Computed values

DFT-PBEsol predicts that AgRbPo [P4/nmm] (remark: without LO-TO splitting) has a highest Γ-point phonon frequency of 99 cm⁻¹.
DFT-PBEsol gives sodium hexachlorozirconate (Na2ZrCl6) [I4/m] an average volume per atom of 26.9 Å³ per atom.
AM05+SOC gives MnNiCu [I4mm] a density of states N(E) averaged over approximately EF ± 0.2 eV of 0.624 states/eV per atom, a maximum local spin moment of 3.298 μB and a magnitude of the largest atomic orbital magnetic moment of 0.050 μB.
DFT-PBEsol predicts that the cobalt aluminum silicide Co4AlSi3 [Im-3m] has an enthalpy of formation of -0.59 eV/atom.
PET-OMAD-S (machine-learned potential) predicts that the yttrium indium bismuth oxide Y6InBiO2 [Fm-3m] has a wavenumber of the lowest-lying optical phonon at the Brillouin zone centre (negative if imaginary) of 83.06 cm⁻¹.
HSE06+D3 gives xenon difluoride (XeF2) [I4/mmm] (at 6 GPa) a calculated lowest direct band-gap energy E_dir of 3.917 eV.
DFT-HSE06 predicts that the barium strontium arsenide Ba2SrAs2 [P-3m1] (+0.75% biaxial strain in the (0001) plane) has a lattice constant a of 5.494 Å, a unit-cell edge length c of 7.031 Å, a mass density of 4.627 g/cm^3, an average nearest-neighbor distance ⟨dNN⟩ of 3.291 Å, a minimum first-shell distance around As of 3.241 Å and a d_max from As to its first coordination shell of 3.573 Å.
DFT-r2SCAN gives VCrIr3Mn3 intermetallic [P-6m2] (remark: doubtful: a missing or small moment may come from starting with too little spin, or none) a density of states N(E) averaged over approximately EF ± 0.2 eV of 1.278 states/eV per atom.
LDA+SOC gives the francium cadmium iodide FrCdI3 [Pm-3m] a maximum phonon frequency at Γ (simulation cell) of 124.7 cm⁻¹, a Poisson's ratio (Hill) of 0.310, an aggregate compressional wave velocity VP of 2.659 km s⁻¹, a polycrystalline transverse sound velocity of 1.396 km s⁻¹ and a Debye temperature derived from elastic moduli of 136.8 K.
DFT-r2SCAN gives NaMg2AlTe4 [I-42m] an average volume per atom of 33.9 Å³ per atom.
DFT-r2SCAN predicts that Sr4Au4As3P [Imm2] (-1.5% biaxial strain in the (001) plane) (remark: without LO-TO splitting) has a highest Γ-point phonon frequency of 305 cm⁻¹.
MACE-MPA-0 (machine-learned potential) gives Ta2Sn intermetallic [I4/mmm] an average volume per atom of 18.9 Å³ per atom.
rigid-ion Morse (force field) gives ordered Mg1.5Zn0.5SiO4 [Cm] (+2% uniaxial strain along [001]) a wavenumber of the lowest-lying optical phonon at the Brillouin zone centre (negative if imaginary) of 72.96 cm⁻¹.
DFT-PBEsol gives the potassium magnesium arsenide KMg4As3 [R-3m] an enthalpy of formation of -0.62 eV/atom.
DFT-HSE06 predicts that AlGa2PdPt2Ti3 [Amm2] has an average volume per atom of 15.4 Å³ per atom.
DFT-HSE06 gives MgSrS2O8 [R-3] (-1.5% biaxial strain in the (0001) plane) a relative change in the (0001) interplanar spacing of 1.554 %.
DFT-HSE06 predicts that magnesium metasilicate post-perovskite [Cmcm] has a calculated bandgap of 6.92 eV. Measurements on MgSiO3 (enstatite, Pbca) find a band gap of 8.8 eV (300 K, normal-incidence specular reflectance).
PBEsol+D3(BJ)-ATM predicts that the gold silver chloride AuAgCl6 [R-3] (-1% biaxial strain in the (0001) plane) has an E_strain of 0.419 meV/atom and a mean in-plane stress (negative in compression) of -0.318 GPa.
vdW-DF2 predicts that NOClF4 [I4cm] has an average volume per atom of 14.7 Å³ per atom.
HSEsol gives ordered Mg0.5Hg0.5O [R-3m] (at 4 GPa) an average volume per atom of 12.6 Å³ per atom.
DFT-PBEsol predicts that Ga2AlSb2As [Imm2] has a mass density of 5.053 g/cm^3, an average nearest-neighbor distance ⟨dNN⟩ of 2.523 Å, a lattice constant a of 4.226 Å, a b-axis lattice constant of 12.66 Å, a unit-cell edge length c of 5.955 Å and an average distance from the Sb site to its 4 nearest neighbors of 2.638 Å.
optB86b-vdW predicts that ScGeSbS4 [R3m] has a conduction-band effective mass of 1.01 m0.
DFT-r2SCAN predicts that the scandium lanthanum silicide Sc2LaSi6 [P6/mmm] (remark: doubtful) has a density of states N(E) averaged over approximately EF ± 0.2 eV of 0.468 states/eV per atom.
DFT-PBEsol predicts that AuGa intermetallic [P63/mmc] (on the lattice of AuSn) (remark: without LO-TO splitting) has a highest Γ-point phonon frequency of 142 cm⁻¹.
PET-OMat-S (machine-learned potential) gives ZrTiAg intermetallic [I4mm] (+2% uniaxial strain along [100]) an average volume per atom of 19.5 Å³ per atom.
DFT-r2SCAN predicts that ordered Cd0.4Mg0.6S0.6Se0.4 [R3m] has an average volume per atom of 25.1 Å³ per atom.
DFT-HSE06 gives ordered Cd0.5Zn0.5GeSb2 [I-4] (remark: doubtful: the gap is so narrow that the bands may be inverted) a conduction-band effective mass of 0.02 m0.
DFT (LDA) gives InSb2O4Br [P4/mmm] an optical absorption threshold at 10 per micron of 2.811 eV, a power reflection coefficient at 589 nm of 24.39 %, an index of refraction at 589 nm of 2.949, a k at 589 nm of 0.080, an index of refraction at 193 nm of 1.304 and a k at 193 nm of 1.648.
DFT-r2SCAN gives the molybdenum silicide Mo2Si [P-31m] (remark: without LO-TO splitting) a highest Γ-point phonon frequency of 456 cm⁻¹.
DFT (LDA) gives Nb2NiAl3 intermetallic [R-3m] a density of states N(E) averaged over approximately EF ± 0.2 eV of 0.620 states/eV per atom.
vdW-DF-C09 gives the vanadium selenide V3Se2 [I4/mmm] a density of states N(E) averaged over approximately EF ± 0.4 eV of 0.776 states/eV per atom.
DFT-PBEsol predicts that the hafnium rhenium boride HfReB2 [Amm2] has a density of states N(E) averaged over approximately EF ± 0.2 eV of 0.425 states/eV per atom, an average vF of 4.415 10⁵ m/s, a polycrystalline shear modulus in the Voigt-Reuss-Hill approximation of 166.7 GPa, a polycrystalline Young's modulus (Hill) of 417.5 GPa, a Drude plasma energy ħω_p averaged over directions of 4.875 eV and an orientation-averaged ρλ product of 10.77 10⁻¹⁶ Ω m².